First-principles data

compound  system  method  remark  isotropic component of the aluminum-27 hyperfine interaction [MHz]  ²⁷Al dipolar hyperfine coupling b (A_∥ = a_iso + 2b) [MHz]
α-Al₂O₃  Zn incorporated on the Al sublattice (ZnAl), charge +1, spin 1, about C3 symmetry, nucleus: Al with 6 O at 1.84 to 1.99 Å, 1.99 Å from the atom with the most spin  r2SCAN on HSE06 geometries  the isotropic part lacks core polarization  -7.12  0.18